Simulation summary

[DFT (PBEsol)] LaZn2Al2 [P4/mmm]: lowest Γ-point phonon frequency excluding acoustic modes (imaginary reported as negative) = 129.1 1/cm, phonon-limited in-plane resistivity ρab at 300 K = 14.08 μΩ·cm, phonon-limited resistivity along the c axis at 300 K = 18.84 μΩ·cm, electron-phonon coupling strength λ = 0.246, electron mean free path (EMFP) at 300 K = 13.79 nm
[DFT (PBEsol)] TiSiO4 [Cmmm]: computed minimum direct band gap = 1.046 eV